{"formula": "V_O–2Cl complex near the interface of a-HfO2 on a-In2O3", "case": "distance from interface 1 into the amorphous In2O3: 0.6 Å", "xc": "HISS", "remark": "one site in one model; a metastable level in HSE06; includes a wider rearrangement of the stack; the same calculation in HSE06 missed its lab check", "(+2/+1) charge transition level above the VBM of amorphous In2O3 [eV]": 1.79, "(+1/0) charge transition level above the VBM of amorphous In2O3 [eV]": 1.46}